Simulation summary

r2SCAN on HSE06 geometries predicts that Pb on Zn's site in wurtzite ZnO (space group P63mc) (charge +1, spin 1/2, about C3v symmetry) has a net spin on all the O atoms of 0.76 electrons, a net spin on all the Pb atoms of 0.20 electrons and a net spin on all the Zn atoms of 0.04 electrons. HSE06 predicts that Y on Sn's site in rutile SnO2 (space group P42/mnm) (charge 0, spin 1/2, about Cs symmetry) has a net spin on all the O atoms of 1.02 electrons, a net spin on all the Sn atoms of -0.02 electrons and a net spin on all the Y atoms of -0.01 electrons. PBEsol on HSE06 geometries gives Ru on Ti's site in rutile TiO2 (space group P42/mnm) (charge 0, spin 1, about D2h symmetry) a net spin on all the O atoms of 0.62 electrons, a net spin on all the Ru atoms of 1.29 electrons and a net spin on all the Ti atoms of 0.09 electrons. HSE06 gives a technetium dopant on a zirconium site in monoclinic ZrO2 (space group #14) (charge -1, spin 1, about C1 symmetry) a net spin on all the O atoms of 0.27 electrons, a net spin on all the Tc atoms of 1.70 electrons and a net spin on all the Zr atoms of 0.02 electrons. r2SCAN on HSE06 geometries gives a rhenium dopant on a silicon site in alpha-quartz SiO2 (charge +2, spin 1/2, about C2 symmetry) a net spin on all the O atoms of 0.35 electrons, a net spin on all the Re atoms of 0.64 electrons and a net spin on all the Si atoms of 0.01 electrons. PBEsol on HSE06 geometries gives an yttrium dopant on a zirconium site in ZrSiO4 (space group #141) (charge +1, spin 1, about C1 symmetry) a net spin on all the O atoms of 2.06 electrons, a net spin on all the Si atoms of -0.02 electrons, a net spin on all the Y atoms of 0.00 electrons and a net spin on all the Zr atoms of -0.04 electrons.